{"compound": "TiSi2-type titanium digermanide", "method": "vdW-DF2", "remark": "doubtful: it includes the strain energy of another functional's geometry", "energy of formation [eV per atom]": -0.05}
{"compound": "Y-Ag-In-Ga compound Y4Ag2InGa", "space_group": "R-3m", "system": "neutral missing Y atom (v(Y)) (14-fold site), 32-atom supercell, referenced to the pure elements", "method": "hybrid DFT (HSE06)", "remark": "doubtful: it includes the strain energy of another functional's geometry", "defect formation energy [eV]": 2.10}
{"compound": "GaAl4AsSb4", "space_group": "Imm2", "method": "PET-OMat-S (machine-learned potential)", "shear modulus (Hill average) [GPa]": 29.70, "Young's modulus (Hill average) [GPa]": 74.28, "Poisson's ratio (Hill average)": 0.251, "Vickers hardness (empirical estimate) [GPa]": 4.485, "longitudinal speed of sound in a polycrystal [km/s]": 4.578, "transverse speed of sound in a polycrystal [km/s]": 2.641}
{"compound": "Pd-Ni compound PdNi4", "system": "(110)-oriented film, ~9 Å thick ({100} of the parent cubic lattice), outermost Pd replaced by Pt", "method": "DFT (r2SCAN)", "net moment [μB per atom]": 0.68}
{"compound": "Ti-Mo-Al compound Ti2MoAl", "space_group": "P4/mmm", "system": "(110) slab, 13.7 Å slab", "method": "DFT (PBEsol)", "work function [eV]": 4.61}
{"compound": "Tl2ReBr6", "space_group": "C2/m", "method": "r2SCAN+rVV10", "remark": "not the ground state", "lattice constant a [Å]": 12.49, "lattice constant b [Å]": 7.218, "lattice constant c [Å]": 6.061}
{"compound": "RhTeBr", "space_group": "P3m1", "system": "two-dimensional (2D) nanosheet, 1 layer thick", "method": "rVV10", "energy of formation [eV per atom]": -0.40}
{"compound": "BaCuSbSe3", "space_group": "P2_1/m", "system": "(010) slab, 4.1 Å slab", "method": "DFT (r2SCAN)", "electron affinity [eV]": 2.77}
{"compound": "Zr-Pt-Al compound ZrPt3Al2", "space_group": "P6_3/mmc", "system": "Si incorporated on the Al sublattice (Si(Al)), 1-in-12 replacement", "method": "DFT-LDA", "remark": "doubtful: it includes the strain energy of another functional's geometry", "substitution energy [eV]": 0.74}
{"compound": "Ga4Se3S", "space_group": "Pmc21", "system": "sheet, 1 layer", "method": "DFT-LDA", "remark": "doubtful", "electron affinity [eV]": 4.22}
{"compound": "lanthanum copper silicide (La2CuSi2)", "space_group": "C2/m", "system": "Ga incorporated on the Si sublattice (Ga(Si)) (3-fold site), 1-in-12 replacement", "method": "DFT (PBEsol)", "density of states within about 0.4 eV of the Fermi level [states/eV per atom]": 0.649}
{"compound": "Y-V-Ir compound Y2VIr3", "space_group": "R-3m", "system": "W incorporated on the vanadium sublattice (W(V)), 1-in-4 replacement", "method": "DFT (PBEsol)", "substitution energy [eV]": 0.56}